First-principles data

Task: estimate the r²SCAN+U result for iron scandium oxide (Fe15ScO24) (R-3, no. 148).
Answer: magnetic moment 0.1 μB per atom

Q: What does r²SCAN+rVV10 give for ZrSeF2 (I-4m2)?
A: The theoretical density is 4.22 g cm⁻³, the energy relative to the most stable decomposition products is 175 meV atom⁻¹ and the atomization energy per atom is 5.58 eV per atom.

Q: What does r²SCAN+rVV10 give for Ag5BiSeS3 (P21, no. 4)?
A: The formation energy per atom is -0.2 eV per atom.

Task: estimate the r²SCAN result for Be4SiN4 (Pmma, no. 51).
Answer: formation energy per atom -1.3 eV per atom

Q: What does r²SCAN give for the (114) surface of zirconium nickel silicide (Zr4NiSi4) (C2/m, no. 12) (treated as non-magnetic)?
A: The surface formation energy is 1.9 J/m².

Q: What does r²SCAN+rVV10 give for HfGeF8 (Cccm, no. 66)?
A: The theoretical density is 5.04 g cm⁻³, the energy relative to the most stable decomposition products is 14 meV atom⁻¹ and the atomization energy per atom is 5.12 eV per atom.

Q: What does r²SCAN give for the (110) surface of cesium silver scandium fluoride (Cs2AgScF6) (Fm-3m, no. 225)?
A: The ionization energy is 6.3 eV.

Q: What does r²SCAN+rVV10 give for BeAl2Sn2N4 (Pmc21)?
A: The formation energy per atom is -0.9 eV per atom.

Task: estimate the r²SCAN result for vanadium manganese iron carbide (VMn4FeC2) (P-1, no. 2).
Answer: mean atomic volume 10 A^3/atom

Task: estimate the r²SCAN+rVV10 result for copper indium zirconium telluride (CuInZrTe4) (P4122, no. 91).
Answer: magnetic moment 0.0 μB per atom

Q: What does r²SCAN give for zinc gallium oxide (ZnGa2O2) (P21/m, no. 11)?
A: The magnetic moment is 0.0 μB per atom.

Task: estimate the r²SCAN result for nickel titanium molybdenum oxide (NiTiMoO6) (Pbcn, no. 60).
Answer: computed band gap 1.9 eV